First-principles data

At the r²SCAN+rVV10 level, InBiSb₂Ga₂Te₉ (Cm, no. 8) (remark: doubtful: the average over energy may be far from the value at the Fermi level itself, and can even change the other way) shows a density of states within about 0.4 eV of the Fermi level of 0.294 states/eV per atom.
According to LDA, Sb(Ge) (site 2 of 3) in Sr₂Pd₃InGe₄ (C222, no. 21) (1-in-12 replacement) has a density of states within about 0.4 eV of the Fermi level of 0.424 states/eV per atom.